Calculated properties

We ran r2SCAN meta-GGA on Hf2O [P42/mnm] (remark: doubtful) and found that its lattice parameter along the a axis is 5.330 angstrom. We ran HSE06+D3 on monoclinic S2 Sb1 [C2/m, No. 12] and found that its lattice parameter along the a axis is 15.17 angstrom, its lattice constant b is 3.894 angstrom, its cell length c is 11.83 angstrom, its density ρ is 4.233 g/cc, its average nearest-neighbour interatomic distance is 2.313 angstrom and its angle between the a and c axes of the conventional cell is 123.4 degrees. When hexagonal La1 Ni1 Pt4 [P6/mmm, No. 191] is calculated with r2SCAN meta-GGA, the lattice parameter along the a axis is 5.386 angstrom, the cell length c is 8.468 angstrom, the density ρ is 15.27 g/cc, the average nearest-neighbour interatomic distance is 2.659 angstrom and the mean bond length at the Ni site for 6-fold coordination is 2.529 angstrom. We ran DFT (PBEsol) on rhombohedral triiron tetraselenide [R3̄, No. 148] and found that its lattice parameter along the a axis is 9.014 angstrom and its cell length c is 10.16 angstrom.